DFT results

AgCdGaTeSe₂ (Cc) | DFT (LDA) (remark: doubtful: it includes the strain energy of another functional's geometry) | AgCdGaTe₃–AgCdGaSe₃ mixing energy (Cc endmembers as reference) 10.71 meV atom⁻¹